DFT results

HISS+SOC gives SnAg5 (space group R32) a volume of 18.5 Å³ per atom.
r2SCAN+D3(BJ) predicts that Ti3Se2S3Te (space group P1) has a volume of 21.6 Å³ per atom.
PET-OMAD-S (machine-learned potential) gives Y2SSeH2 (space group P-3m1) a volume of 15.3 Å³ per atom.
hybrid DFT (HSE06) predicts that SnGeSiO6 (space group P312) has a volume of 9.6 Å³ per atom.
r2SCAN+SOC gives Ag3CuPt6Ti2 (space group Cm) a volume of 15.3 Å³ per atom.
DFT (PBEsol) gives ZnPtMg (space group F-43m) a volume of 18.3 Å³ per atom.
DFT (PBEsol) gives Au2InSb (space group P4/mmm) a volume of 22.4 Å³ per atom.
BEEF-vdW predicts that HfZr3Co4Ni4In4 (space group P-43m) (remark: doubtful) has a volume of 15.8 Å³ per atom.
EAM (force field) gives PdNi4Co5Fe2 (space group C2/m) a volume of 11.5 Å³ per atom.
r2SCAN+D3(BJ) gives InSbS (space group Pm) a volume of 30.8 Å³ per atom.
DFT (PBEsol) predicts that AgPt4 (space group C2/m) has a volume of 15.3 Å³ per atom.
DFT (PBEsol) gives Mo2HfTaC2N2 (space group C2/m) a volume of 10.6 Å³ per atom.
DFT (r2SCAN) predicts that HfLa2MgO6 (space group R-3) has a volume of 13.1 Å³ per atom.
DFT (PBEsol) predicts that SnIn2Br2I2 (space group C2/m) has a volume of 35.8 Å³ per atom.
DFT (r2SCAN) gives NbTa2TiC4 (space group I-4m2) a volume of 10.9 Å³ per atom.
r2SCAN+D3(BJ) gives Br4ICl3 (space group Imm2) a volume of 30.7 Å³ per atom.